Simulation summary

| Formula | Symmetry | Theory | Result |
|---|---|---|---|
| triclinic zinc manganese tantalum oxide Zn3Mn2Ta4O16 | P1 | r2SCAN+U | hole effective mass at 7° from the b axis 5.8 m_e; hole mass 6° off [10−1] 22 m_e |
| tetragonal Na2LiAsSe4 | I-4 | r2SCAN+rVV10 | in-plane (ab) hole effective mass 1.7 m_e; effective hole mass along the crystallographic c axis 0.73 m_e |
| monoclinic cesium praseodymium neodymium selenide Cs3Pr2NdSe6 | C2/m | r2SCAN+rVV10 | mh* along a 0.57 m_e; hole effective mass along b 0.58 m_e; effective hole mass along the ab-plane normal 3.3 m_e |
| monoclinic C12H14N2O2S | P21 | r2SCAN+rVV10 | mh* along a 4.8 m_e; hole effective mass along b 37 m_e |